Calculated properties

Compound	Symmetry	Functional	Formation energy per atom [eV/atom]
O$_{6}$SrTa$_{2}$	Pbam, orthorhombic	r2SCAN	-3.27
Br$_{2}$Cl$_{4}$Cs$_{2}$Ru	I4/mmm, tetragonal	PBEsol	-1.28
BaAs3	C2/m	PBEsol	-0.64
Li2CdCl2Br2	Cmmm	r2SCAN+D4	-1.70